Simulation summary

compound & symmetry & functional & remark & computed band gap [eV] \\
\hline
AlGaSb2 & P2/m & r2SCAN & doubtful: the gap is so narrow that the bands may be crossed or inverted & 0.13 \\